DFT results

MGGAC run on trigonal Na₂BaFeV₂O₈ (space group P3̄m1) finished: average DOS within approximately ±0.4 eV of the Fermi level = 0.189 states/eV per atom, spin polarization near EF = -99.95 %, maximum local spin moment = 3.815 μB
r2SCAN run on trigonal Sr₃TaGa₂O₉ (space group P3̄m1), neutral v(Sr) (site 1 of 2), 30-atom host supercell finished: average DOS within approximately ±0.4 eV of the Fermi level = 0.609 states/eV per atom
HSE06 run on monoclinic V₅Pd (space group C2/m), Nb(V) (site 2 of 3), 1 out of 20 finished: average DOS within approximately ±0.4 eV of the Fermi level = 0.668 states/eV per atom
vdW-DF3-opt1 run on tetragonal MgTiTa (space group P4/nmm), Al(Mg), x_Al = 5.56% finished: average DOS within approximately ±0.4 eV of the Fermi level = 0.997 states/eV per atom
HSE06 run on tetragonal Mg₂CuPt₁₁Ga₂ (space group I4mm), middle dopant pair finished: average DOS within approximately ±0.4 eV of the Fermi level = 0.502 states/eV per atom
HSE03 run on tetragonal Mg₂AgGa₈ (space group P4/mmm), neutral Ga(Mg), 33-atom host supercell finished: average DOS within approximately ±0.4 eV of the Fermi level = 0.337 states/eV per atom
optB88-vdW run on tetragonal Y₃PdCu₂ (space group P4/mmm), neutral v(Y) (next to 4 Cu and 4 Pd), 24-atom host supercell finished: average DOS within approximately ±0.4 eV of the Fermi level = 0.745 states/eV per atom
r2SCAN+SOC run on monoclinic Sc₃Zr (space group C2/m), neutral v(Zr), 32-atom host supercell finished: average DOS within approximately ±0.4 eV of the Fermi level = 1.492 states/eV per atom
HSE12 run on cubic V₃Mo (space group Fm3̄m) finished: average DOS within approximately ±0.4 eV of the Fermi level = 1.046 states/eV per atom
HSE06 run on tetragonal MgAuCu₂ (space group P4/mmm), neutral v(Cu), 32-atom host supercell finished: average DOS within approximately ±0.4 eV of the Fermi level = 0.248 states/eV per atom
r2SCAN run on triclinic W₃CrB₄ (space group P1) finished: average DOS within approximately ±0.4 eV of the Fermi level = 0.418 states/eV per atom
r2SCAN+SOC run on Pd3Au (space group I4/mmm), neutral Au-on-Pd antisite (site 2 of 2), 32-atom cell finished: average DOS within approximately ±0.4 eV of the Fermi level = 1.303 states/eV per atom
vdW-DF-C09 run on monoclinic PtCuTe₄ (space group P2/m), neutral v(Cu), 48-atom host supercell finished: average DOS within approximately ±0.4 eV of the Fermi level = 0.497 states/eV per atom
HISS run on WInO4 (space group P21/c), F substituting for O (2-fold site), 1 in 16 finished: average DOS within approximately ±0.4 eV of the Fermi level = 0.249 states/eV per atom
r2SCAN run on Ni3Sn-type Ni₃In, Cd(In), 1 out of 6 finished: average DOS within approximately ±0.4 eV of the Fermi level = 0.841 states/eV per atom, spin polarization near EF = -46.97 %, maximum local spin moment = 0.357 μB
SOGGA11 run on triclinic Nb₁₁ReAl₄ (space group P1), middle dopant pair finished: average DOS within approximately ±0.4 eV of the Fermi level = 1.103 states/eV per atom